DFT results

- CaZrO<sub>3</sub> in its perovskite form, (001) thin film, -3% in-plane biaxial strain, P21/m, pseudocubic setting with a ≤ b, single domain, clamped cell, 0 K: r2SCAN+rVV10 with PBEsol's Born charges and ε∞ (remark: not checked against measurements) orientationally averaged static dielectric constant 34.9, out-of-plane static κ 41.4, ε<sub>a</sub>(0) 21.0, total (electronic + ionic) dielectric constant along b 42.2, static ε<sub>r</sub> along c 41.4
- ZrO<sub>2</sub>:Sc (Pca2₁, 6.25% cation-site substitution, 1.56% of O sites vacant for charge balance), cell and ions relaxed to zero stress, single Zr<sub>30</sub>Sc<sub>2</sub>O<sub>63</sub> SQS cell: HSE06 ⟨ε^S⟩, static relative permittivity 24.6, κ along the long axis a (static, fixed strain) 20.7, ε<sub>b</sub> at fixed strain (static) 25.9, static relative permittivity ε<sub>r</sub> along the polar c-axis at constant strain 27.1
- monoclinic HfO<sub>2</sub> (P21/c) alloyed with Ti at 6.25% of the metal sites, epitaxial constraint: polar phase (111), biaxial strain 0%, orientation of lowest energy for this phase, 1 SQS, Hf<sub>30</sub>Ti<sub>2</sub>O<sub>64</sub>: r2SCAN+rVV10 (remark: not checked against measurements; the monoclinic phase is strongly distorted) ⟨ε^S⟩, static relative permittivity 25.5, clamped out-of-plane static permittivity, long axis ≈55° and twofold axis ≈55° from the film normal, normal within its acute angle 20.9, ε<sub>∞</sub> (mean) 4.66, minimum principal value of the static relative permittivity tensor at fixed strain 15.9, intermediate principal value of the clamped static dielectric tensor 23.7, largest principal static dielectric constant at fixed strain 36.9
- Hf<sub>0.5</sub>Zr<sub>0.5</sub>O<sub>2</sub>:Mn (Pca2₁, 9.38% cation-site substitution, 4.69% of O sites vacant for charge balance), cell and ions relaxed to zero stress, single Zr<sub>15</sub>Hf<sub>14</sub>Mn<sub>3</sub>O<sub>61</sub> SQS cell: GGA-PBEsol ⟨ε^S⟩, static relative permittivity 25.8, κ along the long axis a (static, fixed strain) 21.8, ε<sub>b</sub> at fixed strain (static) 26.8, static relative permittivity ε<sub>r</sub> along the polar c-axis at constant strain 28.9
- HfO<sub>2</sub>:Ga (Pca2₁, 18.8% cation-site substitution, 4.69% of O sites vacant for charge balance), cell and ions relaxed to zero stress, single Hf<sub>26</sub>Ga<sub>6</sub>O<sub>61</sub> SQS cell: r2SCAN+rVV10 ⟨ε^S⟩, static relative permittivity 21.0, κ along the long axis a (static, fixed strain) 19.1, ε<sub>b</sub> at fixed strain (static) 22.2, static relative permittivity ε<sub>r</sub> along the polar c-axis at constant strain 21.6
- tetragonal polymorph of HfO<sub>2</sub> (P42/nmc) with cerium replacing 6.25% of the host cations, epitaxial constraint: polar phase (001), biaxial strain 0%, orientation of lowest energy for this phase, 1 SQS, Hf<sub>30</sub>Ce<sub>2</sub>O<sub>64</sub>: GGA-PBEsol (remark: the same calculation in r2SCAN+rVV10 missed its lab check; functionals disagree widely) ⟨ε^S⟩, static relative permittivity 94.6, static ε^S<sub>33</sub> in the film frame, with the fourfold axis in the film plane 133.0, minimum principal value of the static relative permittivity tensor at fixed strain 19.3, intermediate principal value of the clamped static dielectric tensor 126.0, largest principal static dielectric constant at fixed strain 138.4
- anatase TiO<sub>2</sub> with 1 Mg_Ti + 1 Mg_i per 8 f.u., minimum-energy configuration among those examined, no residual stress, sp. gr. P1, anatase parent-cell axes (a ≤ b), monodomain at constant strain and 0 K: GGA-PBEsol (remark: the same calculation in r2SCAN+rVV10 missed its lab check; the cell is polar, so this may be a frozen ferroelectric's response) orientationally averaged static dielectric constant 41.5, ε<sub>a</sub>(0) 47.0, total (electronic + ionic) dielectric constant along b 45.9, static ε<sub>r</sub> along c 31.4
- monoclinic P21/c ZrO<sub>2</sub> co-doped with La (6.25%) and Nb (6.25%) on the cation sublattice, cell and ions relaxed to zero stress, single Zr<sub>28</sub>La<sub>2</sub>Nb<sub>2</sub>O<sub>64</sub> SQS cell: LDA ⟨ε^S⟩, static relative permittivity 21.2, minimum principal value of the static relative permittivity tensor at fixed strain 17.0, intermediate principal value of the clamped static dielectric tensor 22.3, largest principal static dielectric constant at fixed strain 24.3
- polar orthorhombic (Pca21) HfO2, (101) film at 0% biaxial strain: GGA-PBEsol (remark: not checked against measurements) ⟨ε^S⟩, static relative permittivity 22.3, ε<sub>zz</sub>^S (static, z along the film normal) 21.1, ε<sub>∞</sub> (mean) 5.14, κ along the long axis a (static, fixed strain) 19.9, ε<sub>b</sub> at fixed strain (static) 24.7, static relative permittivity ε<sub>r</sub> along the polar c-axis at constant strain 22.2
- ZrO<sub>2</sub>:Ca (Pca2₁, 3.12% cation-site substitution, 1.56% of O sites vacant for charge balance), (001) growth plane, +2% biaxial strain, disorder represented by a single quasi-random Zr<sub>31</sub>CaO<sub>63</sub> supercell: r2SCAN+rVV10 (remark: not checked against measurements) ⟨ε^S⟩, static relative permittivity 27.5, ε<sub>zz</sub>^S (static, z along the film normal) 29.6, ε<sub>∞</sub> (mean) 4.98, κ along the long axis a (static, fixed strain) 22.5, ε<sub>b</sub> at fixed strain (static) 30.5, static relative permittivity ε<sub>r</sub> along the polar c-axis at constant strain 29.6
- Hf<sub>0.5</sub>Zr<sub>0.5</sub>O<sub>2</sub>:Mg (Pca2₁, 3.12% cation-site substitution, 1.56% of O sites vacant for charge balance), (111) growth plane, +2% biaxial strain, disorder represented by a single quasi-random Zr<sub>16</sub>Hf<sub>15</sub>MgO<sub>63</sub> supercell: LDA (remark: not checked against measurements) ⟨ε^S⟩, static relative permittivity 25.7, ε<sub>zz</sub>^S (static, z along the film normal) 25.6, ε<sub>∞</sub> (mean) 5.25, κ along the long axis a (static, fixed strain) 21.5, ε<sub>b</sub> at fixed strain (static) 27.9, static relative permittivity ε<sub>r</sub> along the polar c-axis at constant strain 27.7
- perovskite SrTiO<sub>3</sub> with 1 Ti replaced by Y and 1 O by F in a supercell of 8 formula units, lowest-energy configuration found, zero stress, space group P1, pseudocubic axes a ≤ b ≤ c, single-domain response at 0 K and constant strain: LDA (remark: the same calculation in r2SCAN+rVV10 missed its lab check; the cell is polar, so this may be a frozen ferroelectric's response; omits the quantum motion that keeps real SrTiO3 non-polar) orientationally averaged static dielectric constant 62.8, ε<sub>a</sub>(0) 76.8, total (electronic + ionic) dielectric constant along b 62.1, static ε<sub>r</sub> along c 49.4